At the HSE level, Be3HgSe4 in P-43m shows an enthalpy of mixing ΔH_mix from the F-43m end members HgSe and BeSe of 95.35 meV atom⁻¹.